Simulation summary

With HSE, we obtain for a (110) film of Pd2AuZn (about 9 Å thick, with Mg for the outermost Au) a computed band gap E$_g$ of 0.00 eV.

Calculations on a (100) film of Au6AgIn2 (about 9 Å thick, with Cd for the outermost In) with GGA-PBEsol yield a ⟨d$_{NN}$⟩ of 2.785 angstrom, a thickness d from the bottommost to the topmost atom of 7.479 angstrom and a nearest-neighbour distance from a substitution site to the rest of the slab of 2.834 angstrom.

Calculations on a (001) slab of intermetallic TiCoGa$_2$ (~9 Å thick, indexed on the ordered crystal's axes) with GGA-PBEsol yield a work function φ of 4.33 eV.

With GGA-PBEsol, we obtain for an intermetallic Ir$_3$Co$_4$(11-20) slab (R3m, no. 160) (film 6.6 angstroms in thickness) a computed band gap E$_g$ of 0.00 eV.

Calculations on V substituting for Ta in D022 TaAl3 (I4/mmm) (1 in 9) with LDA+SOC yield a mean density of states in a window of roughly ±0.4 eV centred on E$_F$ of 0.198 states/eV per atom.

Calculations on a (100) slab of intermetallic Pd$_8$Au$_3$ (thickness ≈ 8 Å, indexed as {510} in the underlying cubic cell, Ag substituted for the outermost Pd) with HSEsol yield a mean density of states in a window of roughly ±0.2 eV centred on E$_F$ of 0.523 states/eV per atom.

Calculations on the magnesium cadmium mercury telluride Mg$_3$Cd$_2$HgTe$_6$ (Cm, no. 8) with r²SCAN yield a unit-cell parameter a of 17.05 angstrom, a cell parameter along the b axis of 4.611 angstrom and a length of lattice vector c of 10.96 angstrom.

Calculations on a Sb$_\text{Ge}$ center in Li$_2$PbGeCl$_6$ (R3, no. 146) (sublattice concentration 1/4) with LDA (remark: doubtful: it includes the strain energy of another functional's geometry) yield a substitutional energy of 1.64 eV.

With SevenNet-0 (machine-learned potential), we obtain for an intermetallic ZrAgAl(11-20) slab (P-6m2, no. 187) (film 4.5 angstroms in thickness) a surface energy σ of 1.37 J m⁻².

Calculations on the lanthanum aluminum silicide La$_2$AlSi (Amm2, no. 38) with r²SCAN yield an average volume per atom of 27.7 Å^3/atom.

Calculations on the magnesium cadmium copper oxide MgCdCu$_2$O$_4$ (Cmmm, no. 65) with LDA yield a mean density of states in a window of roughly ±0.4 eV centred on E$_F$ of 0.384 states/eV per atom.

Calculations on a sheet of NiI3 (R-3) (1 layer) with HSE06+D3(BJ) (remark: doubtful: it includes the strain energy of another functional's geometry) yield a formation energy from the elements of -0.52 eV/atom.